* V₃Mn₄Ga (space group Pmmm), Hg substituting for Ga, 1 in 4: r2SCAN meta-GGA (remark: doubtful) cell length a 3.086 Å, unit-cell parameter b 4.262 Å, unit-cell edge length c 8.505 Å, mean dopant-site bond length (CN = 14) 2.854 Å, per-atom volume change ΔV/V_0 3.041 %
* Ti3Rh (space group Cmcm), Ta substituting for Ti (site 1 of 2), 1 in 24: r2SCAN meta-GGA cell length a 6.395 Å, unit-cell parameter b 8.887 Å, unit-cell edge length c 4.408 Å, mean dopant-site bond length (CN = 14) 2.912 Å, per-atom volume change ΔV/V_0 0.302 %
* Mg₂C₃ (space group Pnnm), Ag substituting for Mg, 1 in 16: r2SCAN meta-GGA cell length a 5.305 Å, unit-cell parameter b 6.482 Å, unit-cell edge length c 3.673 Å, mean dopant-site bond length (CN = 5) 2.399 Å, per-atom volume change ΔV/V_0 0.831 %
* SrMgRh4 (space group F-43m), Cu substituting for Rh, 25% Cu: r2SCAN meta-GGA cell length a 7.433 Å, mean dopant-site bond length (CN = 6) 2.589 Å, per-atom volume change ΔV/V_0 -2.176 %